First-principles data

DFT-PBEsol gives a neutral N vacancy (next to 1 La and 5 Y) in LaY3N4 (space group Cmmm) (32-atom cell, from the pure elements) a defect formation energy of 3.02 eV.
DFT-PBE gives a neutral As vacancy defect in tetragonal CaFe2PAs (space group #107) (25-atom supercell, referenced to the pure elements) (remark: doubtful) a defect formation energy of 3.25 eV.
SevenNet-0 (machine-learned potential) predicts that a neutral Zr-on-Si antisite defect (site 1 of 2) in tetragonal HfZrSi2O8 (space group #119) (36-atom supercell, referenced to the pure elements) has a defect formation energy of 1.84 eV.
SevenNet-l3i5 (machine-learned potential) predicts that a neutral C vacancy defect (6-fold site) in rhombohedral Al4C3 ((0001) biaxial strain ε = -1.5%, 28-atom cell, C-rich limit) has a defect formation energy of 2.41 eV.
DFT (LDA) predicts that a neutral Si vacancy defect (site 3 of 4) in orthorhombic TiTaSi4 (space group #38) (30-atom supercell, referenced to the pure elements) (remark: doubtful: it includes the strain energy of another functional's geometry) has a defect formation energy of 0.72 eV.
SevenNet-0 (machine-learned potential) predicts that a neutral Si-on-Ge antisite defect in monoclinic Ti2SiGe (space group #12) (36-atom supercell, +2.4% in-plane biaxial strain, (001)-oriented in the ordered crystal's frame, pure-element reservoirs) has a defect formation energy of -1.27 eV.
rev-vdW-DF2 predicts that a neutral Si interstitial in cubic PtPdSi (space group #216) (24-atom supercell, referenced to the pure elements) (remark: doubtful: it includes the strain energy of another functional's geometry) has a defect formation energy of 1.62 eV.
PET-OMat-S (machine-learned potential) predicts that a neutral Hf vacancy defect in trigonal HfPtSe2Te2 (space group #156) (24-atom supercell, referenced to the pure elements) (remark: doubtful: it includes the strain energy of another functional's geometry) has a defect formation energy of 4.21 eV.
SevenNet-l3i5 (machine-learned potential) gives a neutral Te vacancy defect in rhombohedral Sn2S3Te (space group #166) (24-atom supercell, referenced to the pure elements) a defect formation energy of 0.35 eV.
DFT-PBE gives a neutral Nb vacancy defect in hexagonal NbMoAlC (space group #187) (32-atom supercell, referenced to the pure elements) a defect formation energy of 3.19 eV.
r²SCAN+rVV10 predicts that a neutral Se vacancy defect (site 4 of 4) in orthorhombic W3MoSe8 (space group #25) (24-atom supercell, referenced to the pure elements) (remark: doubtful: it includes the strain energy of another functional's geometry) has a defect formation energy of 3.33 eV.
MACE-MPA-0 (machine-learned potential) predicts that a neutral Zn vacancy defect (11-fold site) in cubic Cu5Zn8 (space group #217) (26-atom simulation cell, Zn-rich chemical potentials) has a defect formation energy of 0.61 eV.